1. SnGeSe4 in C2/m, +0.75% biaxial strain in the (100) plane: optB88-vdW average volume per atom 25.8 Å³/atom
2. HgBe2ZnS2Se2 in Cmm2: DFT-PBEsol mean electronic dielectric constant ε_∞ 7.276, directionally averaged long-wavelength refractive index 2.697
3. Zn₂CdMgS₄ in #8: DFT-PBEsol calculated lowest direct bandgap 1.871 eV
4. Mg3Ir2RhIn3 in P-62m: DFT-HSE06 average volume per atom 17.4 Å³/atom